Calculated properties

formula & space group & system & functional & remark & result \\
\hline
cubic Y2O3 & Ia-3 & interstitial Fe, in the lowest form on its migration path & r2SCAN & the supercell may bias an open shell's anisotropy; not checked against measurements & algebraically smallest eigenvalue of Pij, the elastic dipole tensor, in the +3 charge state with EF at the valence-band edge (positive if the crystal expands) 12.6 eV; middle principal elastic dipole moment at charge +3, Fermi level at VBM (sign convention: positive expands the crystal) 14.1 eV; P_max(q = +3, EF = E_VBM), largest eigenvalue of the elastic dipole tensor (positive = expansion) 17.2 eV \\
freestanding Hf0.5Zr0.5O2 membrane with (011) faces and 8 cation layers, derived from the centrosymmetric Pbcn polymorph & - & indexed on a 4.9 × 5.7 × 5.2 Å cell, Hf and Zr in alternate planes, with 2 H2O taken up on each face per 38 Å² cell & r2SCAN+rVV10 & not checked against measurements; it may have no barrier to the lower form; sensitive to the arrangement of H; only metastable & mean cation–O bond length for 2-coordinate O on the lower-vacuum-level side 1.99 Å; average Bader charge of O bonded to 2 cations at the surface with the lower vacuum level -1.28 e; mean cation–O bond length for 3-coordinate O on the lower-vacuum-level side 2.13 Å; average Bader charge of O bonded to 3 cations at the surface with the lower vacuum level -1.34 e; mean bond distance of OH attached to 1 cation on the side with the lower vacuum level 1.99 Å; average OH Bader charge on the termination with the lower vacuum level (species bound to 1 cation) -0.66 e \\
monoclinic hafnium(IV) oxide & - & Ta on the Hf site neighboring interstitial H, net spin 1 μB at charge +1 and 0 μB at charge 0, in a metastable form at charge +1 & r2SCAN & one charge is never the lowest (negative U); this method missed its lab check & donor level (+1/0) above Ev 2.03 eV; donor level (+1/0) below Ec 2.55 eV \\
α-aluminum(III) oxide & - & interstitial vanadium diffusion, path: the lowest for long-range travel along one line, charge +2 & HSE06 & not checked against measurements & activation energy for migration 3.40 eV; activation volume for migration (positive when the barrier increases with pressure) 7.4 Å^3 \\
Si-H bond cleavage of cluster Si(GeH3)3-H (SiGe model) by acid hydrolysis, H3O⁺(aq) & - & 3 further explicit waters, etchant at 1 mol/L, direct path with no adduct & r2SCAN-D4/SMD//B3LYP-D4 & this method missed its lab check; probably too high, as the hydronium must stay beside the bond & effective activation Gibbs energy at 25 °C (maximum rise above the lowest preceding minimum, reactants included) 130.5 kJ/mol; log10(k_Eyring/s⁻¹) per bond at 25 °C with 1 mol/L etchant -10.1 \\
periclase (magnesium monoxide) & - & Pt on the Mg site, charge +2, atom: O with 1 Pt at 2.05 Å and 5 Mg at 2.14 to 2.23 Å, 2.0 Å from the defect & r2SCAN ΔSCF & such values missed their lab check & O 1s core-level shift relative to the perfect crystal 1.68 eV; initial-state component of the oxygen 1s XPS chemical shift, referenced to the defect-free host 2.27 eV; final-state relaxation contribution to the O 1s BE shift from the perfect-lattice value -0.59 eV \\
non-crystalline In-Ga oxide of metal composition In:Ga = 1:2 & - & O atom (neighbours Ga at 1.83 Å (which has 4 O), Ga at 1.85 Å (4 O), In at 2.09 Å (6 O); 3.5 Å from the defect) at an O vacancy (charge +2; the missing O was bonded to 1 In and 2 Ga; nearest metals In at 2.4 Å, Ga at 2.5 Å, Ga at 2.6 Å, Ga at 2.8 Å and Ga at 3.2 Å) & r2SCAN & not checked against measurements; a learned potential made the glass; includes a lasting rearrangement of the glass; without the cell's charged background, about 0.2 eV higher per unit of positive charge; with the core hole its sign may differ & O 1s XPS binding energy shift (initial-state approximation) referenced to the mean of all O sites in the defect-free film -0.15 eV; initial-state ΔBE(O 1s) vs. the same atom without the defect -0.73 eV \\
diamond cubic elemental silicon & - & substitutional Au dopant neighboring a substitutional Ga dopant, charge +1, spin 1/2, about Cs symmetry, nucleus: Au with 3 Si at 2.42 to 2.44 Å and 1 Ga at 2.64 Å, part of the defect, 2.42 Å from the atom with the most spin & HSE06 & transition-metal guests' couplings missed their lab check & principal component of the ¹⁹⁷Au HFC tensor with the smallest absolute value -12.3 MHz; principal component of the ¹⁹⁷Au HFC tensor with the middle absolute value -60.5 MHz; largest-magnitude principal value of the ¹⁹⁷Au hyperfine tensor -66.6 MHz; core contribution to the ¹⁹⁷Au Fermi-contact term (A1c) -2.64 MHz \\
reaction Ru(Me-amd)2(CO)2* → Ru(CH3NC(CH3)NCH2)(Me-amd)(CO)2* + H* on Ru(10-15) precovered with 10.6 B per nm² & - & 1.69 nm² cell, Me-amd: N,N'-dimethylacetamidinate & RPBE//rev-vdW-DF2 & the barrier may be far too high, as the path may not begin at the reactant's lowest pose; the surface itself rearranges; the search may have missed a lower arrangement of the layer; it binds differently on the clean surface & ΔETS relative to the clean surface (gas-phase reference for both) 0.90 eV \\
(111) surface of germanium with one H atop every top-layer Ge atom & - & etch step (*Ge)Ge(OH)3 + H(g) → *Ge• + GeH(OH)3(g) (H• breaking the last Ge-Ge back bond), 1.25 nm² cell & HSE06-D3(BJ)//r2SCAN+rVV10 & this method missed its lab check on barriers; no saddle was found; semilocal DFT tends to lower or remove radicals' barriers & overall barrier including desorption (largest rise from any state to a later one) 0.41 eV \\
oxygen vacancy (V_O) in the vicinity of the Al2SiO5/GaN(0001) interface & - & 3.3 Å into the amorphous Al2SiO5 from interface 2, the N face, (000-1), of GaN against Al2SiO5, at a site bonded to 1 Al + 1 Si & HISS & one site in one model; a nearby site is lower; a lower state of another sort isn't counted; includes a wider rearrangement of the stack; a lower structure may be missing; the same calculation in HSE06 missed its lab check & defect effective U parameter centered on charge state +1 -1.52 eV \\
cleavage of free BCl2(NiPr2)⁺ into BCl2 and NiPr2 with the charge remaining on BCl2 & - & - & ωB97M-V//ωB97X-D3(BJ) & not checked against measurements & energy change on dissociation at 0 K 3.95 eV \\